First-principles data

According to DFT-r2SCAN, gallium on the silicon site at the undissociated screw dislocation in cubic Si (space group Fd-3m, cubic) (Burgers vector 1/2⟨110⟩, line along ⟨110⟩, core structure: glide set, reconstructed with a double period, one defect per 15.4 Å of line) has a d_NN(Ga), bulk, q = -1 of 2.38 Å and a net charge on the gallium atom from Löwdin population analysis, for the bulk defect with total charge -1 of -0.26 e.
At the DFT-r2SCAN level, Ga_Al at the Sb core of the 30° Shockley partial dislocation in cubic AlSb (space group F-43m, cubic) (Burgers vector 1/6⟨112⟩, line along ⟨110⟩, glide plane (111), core structure: glide set, with its core atoms paired along the line, one defect per 17.5 Å of line) shows a d_NN(Ga), bulk, q = 0 of 2.67 Å, a net charge on the gallium atom from Löwdin population analysis, for the bulk defect with total charge 0 of -0.16 e and a relaxation volume Ω_rel in the bulk for charge state 0 of -1.2 Å^3.
At the DFT-r2SCAN level, an Ga atom inserted into amorphous Y2O3 (charge +1, mean over cells' lowest sites) (remark: this method missed its lab check; a learned potential made the glass) shows a separation of the gallium atom from its closest neighbor of 1.93 Å.